DFT results

compound; space group; case; functional; remark; result; measured
LiScSn2O6; R3; +2.4% uniaxial strain along [0001]; rigid-ion Morse (force field); without LO-TO splitting; highest zone-center phonon frequency 776 cm-1; -
CaMnAgGe2; F222; -; DFT-LDA; -; "density of states within about 0.4 eV of the Fermi level 0.434 states/eV per atom; spin polarisation near the Fermi level -13.45 %; largest spin moment on one atom 3.950 μB"; -
Na4Mg2Zn2Sb3As; Fmm2; -; r2SCAN+D3(BJ); doubtful: it includes the strain energy of another functional's geometry; energy of mixing from Na2MgZnAs2 and Na2MgZnSb2 in the P-4m2 structure 9.634 meV/atom; -
Li2CrO2; P-3m1; -; MACE-MPA-0 (machine-learned potential); not the ground state; bulk modulus 83 GPa; -
Cu2In4SbPSe4; C222; -; r2SCAN meta-GGA; -; "density 5.522 g/cm³; mean distance to the nearest neighbour 2.520 Å; lattice constant a 6.019 Å; lattice constant b 17.52 Å; lattice constant c 6.015 Å; mean distance from the Se site to its 4 nearest neighbours 2.548 Å"; -
Mg3Pt2In; P4/mmm; -; DFT (PBEsol); -; lowest optical phonon at the zone centre (negative if imaginary) 52.24 cm⁻¹; -
magnesium sulfate (MgSO4); F-43m; -; DFT (PBEsol); -; formation energy -2.02 eV/atom; MgSO4 (Cmcm): formation enthalpy = -1284.9 kJ/mol (298 K)
GaBP2; P-4m2; -; HSEsol; -; calculated smallest direct gap 1.401 eV; -